monoclinic gold monosulfide (AuS) in No. 12, 600 K
functional: r²SCAN+rVV10
50% thermal conductivity accumulation frequency: 52 1/cm
90% thermal conductivity accumulation frequency: 128 1/cm

monoclinic erbium niobate (ErNbO₄) in No. 15, 300 K
functional: DFT-r2SCAN
50% thermal conductivity accumulation frequency: 66 1/cm
90% thermal conductivity accumulation frequency: 291 1/cm

orthorhombic Cu₃VSe₂S₂ in No. 35, 300 K
functional: DFT-r2SCAN
50% thermal conductivity accumulation frequency: 43 1/cm
90% thermal conductivity accumulation frequency: 72 1/cm

KNdSiS4 in P21, at 300 K
functional: r²SCAN+rVV10
50% thermal conductivity accumulation frequency: 32 1/cm
90% thermal conductivity accumulation frequency: 158 1/cm